Simulation summary

Y4IrCuZn2 in R-3m by PET-MAD-S 1.6 (machine-learned potential) → elastic constant C44 33.00 GPa, Poisson's ratio (Hill average) 0.294, longitudinal speed of sound in a polycrystal 4.090 km/s, transverse speed of sound in a polycrystal 2.208 km/s, elastic Debye temperature 264.9 K
Ca2PbBr6 in P-3m1 by SevenNet-0 (machine-learned potential) → elastic constant C44 17.93 GPa